Simulation summary

transition-state theory on r²SCAN+rVV10 gives the etch step (*C)3Si• + CF4(g) → (*C)3SiF + CF3(g) (the dangling bond taking F from CF4) on H-covered 4H-SiC(0001) with one adatom bound to each topmost Si (lateral cell size: 0.98 nm²) (remark: this method missed its lab check on barriers; on the hexagonally stacked one of this polytype's two terraces; semilocal DFT tends to lower or remove radicals' barriers) a log10 of the rate of crossing the barrier in s⁻¹ (from the gas at 1 Torr, per free site, 25 °C) of -13.0, a log10 of the rate of crossing the barrier in s⁻¹ (from the gas at 1 Torr, per free site, 250 °C) of -6.0, a log10 of the rate of crossing the barrier in s⁻¹ (from the gas at 1 Torr, per free site, 600 °C) of -2.0 and a log10 of the rate constant of crossing the barrier in s⁻¹ (from the adsorbed state, 25 °C) of -5.0.
r²SCAN + Landauer transport gives Mo impurity at the bcc W Σ5 (310)[001] symmetric tilt GB (dopant on W site, 3.15 dopant atoms/nm²) (remark: this method missed its lab check on pure metals' clean boundaries; may not be converged) a specific resistance added to the clean boundary's of -0.050 fΩ m², a specific resistance of 1.09 fΩ m², a mean electron reflection probability of 48.6 % and a Landauer conductance per area of 0.4474 ×10¹⁵ S/m².